First-principles data

| Formula | Theory | Valence band offset E_v(TeO₃) − E_v(GaN) [eV] | Conduction band offset E_c(TeO₃) − E_c(GaN) [eV] |
|---|---|---|---|
| R-3c TeO₃(01-12) on P6₃mc GaN(10-10) | r2SCAN+rVV10 with HSE06 band edges | -1.83 | -1.88 |